First-principles data

| Formula | Case | Method | Remark | r(C-F) [Å] | Adsorbate–substrate bond distance d(C–Si) [Å] | Adsorbate–substrate bond distance d(C–Ti) [Å] | Height relative to the topmost heavy atom of the surface before adsorption [Å] |
|---|---|---|---|---|---|---|---|
| clean (001)-oriented C54 TiSi2 surface | C atom (bonded to 2 F, and to 2 Si and 2 Ti of the surface) of intact adsorbed CF2, coverage 0.64 per nm² | r²SCAN+rVV10 | the thin slab distorts; the surface is metastable, as it has a lower form; at best metastable, as a reacted form is lower | 1.46 | 1.92 | 2.72 | 1.0 |